First-principles data

formula, symmetry, case, functional, remark, result
GaN, -, "Be_i–Mn_Ga complex, charge +2, Cs symmetry, local vibrational mode: the highest of 7", r²SCAN, -, harmonic frequency ω 873 cm^-1; ν̃_harm (¹⁴N → ¹⁵N at an N 1.64 Å from the defect Be) 868 cm^-1
bare Rh(111), -, "ordered monolayer of the alkyne C10H18 (R-C≡CH → RCC* + ½ H2, R = octyl), 5.36 molecules per nm², 1 per cell", optB88-vdW on rev-vdW-DF2 geometries, this kind of calculation missed its lab check; such changes were mostly too negative; noisy by about 0.05 eV, overlayer-induced change in work function ΔW -1.51 eV
amorphous In-Ga-Zn-O (In:Ga:Zn = 2:1:3), -, "H atom (of a hydroxyl; nearest O at 0.995 and 1.77 Å; its O has Zn at 2.00 Å (which has 4 O), Zn at 2.04 Å (4 O), In at 2.46 Å (6 O)) at interstitial H (charge +1; as a hydroxyl; nearest metals Zn at 2.5 Å, Zn at 2.5 Å, Zn at 2.6 Å, In at 2.7 Å and In at 3.2 Å)", r²SCAN, "such values missed their lab check, which had only other elements; a learned potential made the glass; includes a lasting rearrangement of the glass", C_Q (e²qQ/h) of ²H 0.207 MHz; η (EFG) 0.01
"AlN(0001), with NH2 on three in four of the top Al atoms and NH3 on the rest", -, "one impact of a neutral 25 eV Ar atom, incident along the normal, on a line that passes 0.88 Å from H 0.5 Å above the top and 0.77 Å from H 0.3 Å above the top, slab at 0 K, depths below the host's highest atom, negative above it", r²SCAN molecular dynamics, "the total energy wasn't well conserved; one trajectory, not a mean", increase in potential energy at t = 276.6 fs 8.35 eV
Si, -, "Sb_Si–S_Si complex, net magnetization 0 μB (q = +1), 1 μB (q = 0)", HISS, it has rearranged away from the named sites; depends on the cell's size; such values missed their lab check, "Franck–Condon shift dFC in charge state +1, from the geometry of charge state 0 0.03 eV; Huang–Rhys factor in charge state +1, starting from the geometry of charge state 0 0.92; effective vibrational energy ħΩ of the charge +1 state along the +1/0 configuration coordinate 32 meV; Franck–Condon shift dFC in charge state 0, from the geometry of charge state +1 0.02 eV; Huang–Rhys factor in charge state 0, starting from the geometry of charge state +1 0.81; effective vibrational energy ħΩ of the charge 0 state along the +1/0 configuration coordinate 30 meV"
Ga-Zn-O in the amorphous phase (Ga:Zn at. ratio 1:2), -, "Zn atom (neighbours O at 1.93, 1.98 and 2.02 Å; H at 1.69 Å; nearest metal Zn at 2.86 Å; 1.69 Å from the defect) at an O vacancy holding one H (charge 0; as H on metal; the missing O was bonded to 1 Ga and 2 Zn; nearest metals Zn at 1.2 Å, Ga at 1.7 Å, Zn at 2.5 Å, Zn at 3.3 Å and Ga at 3.4 Å)", LAK on r²SCAN geometries, not checked against measurements; a learned potential made the glass; it may ionize in a larger cell; the isotropic part lacks core polarization; this form is never the stable one in HSE06, A_iso(⁶⁷Zn) 74.1 MHz; principal ⁶⁷Zn HFCC (smallest in magnitude) 66.6 MHz; ⁶⁷Zn hyperfine tensor eigenvalue of second-largest magnitude 68.8 MHz; principal ⁶⁷Zn hyperfine coupling constant of largest magnitude 86.8 MHz
amorphous In-Ga-Zn oxide (In:Ga:Zn = 3:2:1), -, "In atom (bonded to 4 O; to 5 O without the defect; 2.23 Å from the defect) at an O vacancy (charge 0; the missing O was bonded to 1 In, 1 Ga and 1 Zn; nearest metals Zn at 1.6 Å, Ga at 1.6 Å, In at 2.2 Å, Ga at 3.2 Å and Ga at 3.7 Å)", HSE06 on r²SCAN geometries, "such values missed their lab check, which had only other elements; a learned potential made the glass", ¹¹⁵In NMR quadrupolar coupling parameter C_Q -207 MHz
GaSb, -, vanadium atom occupying a gallium lattice site, r²SCAN+rVV10 with HSE06 band edges, a charge may not be stable; a further charge may be stable; this method missed its lab check, upper limit of the stable charge-state range 0.00 e; lowest charge state that is stable -1 e
Ni2Al3, P-3m1, "gallium diffusing by the vacancy mechanism, on the Ni sublattice, in a pair with one Ni vacancy", r²SCAN, not checked against measurements, solute–vacancy binding enthalpy at 0 K (positive when the pair is bound) 0.17 eV
4H-SiC, -, "V_Si–B_C complex, on the hexagonal C and hexagonal Si sites, net moment 0 μB at charge +1 and 1 μB at charge 0", HSE, "one charge is never the lowest (negative U); the same atoms are lower as another defect; the spin is unsure; it has rearranged away from the named sites; the carrier changes its orbital on the way; from an extrapolated curve; such barriers missed their lab check, and real ones can be far lower", "height of the crossing point above the initial-state minimum in the configuration coordinate diagram, electron capture at q = +1 0.06 eV"
"hydroxylated α-cristobalite SiO2(101) (single silanols, 4.9 OH/nm²)", -, "band of the O-H stretch of hydrogen-bonded OH bonded to Hf and Si (one mode per cell) at the reacting site before the step O-HfBr3* + H2S → O-HfBr2(SH)* + HBr (earlier: HfBr4 binds at O-H and loses Br as HBr), computational cell 1.6 nm² in area", GGA-PBEsol, "not checked against measurements; rough, from few k-points", IR intensity per cell summed over both in-plane directions 950 km/mol
Ga-Zn-O in the amorphous phase (Ga:Zn at. ratio 5:1), -, "O atom (bonded to 2 Ga and 1 Zn at 1.82 to 1.97 Å) (the higher in coupling of 2 such), sample 4, generated by quenching, no defect introduced", r²SCAN with semicore states, such values missed their lab check; a learned potential made the glass, oxygen-17 quadrupolar coupling C_Q 5.82 MHz
RhAl, Pm-3m, "Pt migration by the vacancy mechanism, on Rh's site, paired with a vacancy of Rh", r²SCAN, this method missed its lab check; an upper bound, Ea for diffusion at constant cv 3.40 eV
α-Al2O3, -, "Cu_i–Mg_Al complex, charge -1, spin 1/2, about C3 symmetry, nucleus: O with 3 Al at 1.79 to 1.88 Å and 1 Cu at 2.14 Å, 2.38 Å from the atom with the most spin, mean of 3 alike", DD-PBE0 on HSE06 geometries, "this charge is never the stable one; the sign means little, as η is near 1", ¹⁷O CQ 2.37 MHz
in-plane migration of the B interstitial along the Σ3 (111)[1-10] symmetric tilt boundary of CsCl-structure NiAl, -, -, RPBE, not checked against measurements, "migration barrier along [1-10] 0.26 eV; migration barrier along [11-2] 0.26 eV; lowest activation energy for migration along the boundary minus that in the bulk 0.09 eV; migration barrier in the easiest direction minus the bulk's, plus the segregation energy -1.08 eV"
splitting of surface-bound CH3CH2I into surface-bound CH3CHI and H on the molybdenum (110) surface already carrying 2.3 ethylcyclopentadienyl ligands per square nanometer, -, slab area 1.75 × 10⁻¹⁴ cm² per cell, harmonic transition-state theory on RPBE//rev-vdW-DF2, "any barrier to entering the layer is left out; may be too fast, as any rise to the separated fragments isn't counted; a reactant or product has no intact minimum; further bonds break past the saddle", "log10 of the reactive sticking coefficient at 300 °C, neglecting site blocking by the layer -21.9"